DFT results

GFN1-xTB (tight binding) predicts that ordered Ga0.4Al0.6P (R3m) has a V/N of 21.8 Å^3/atom.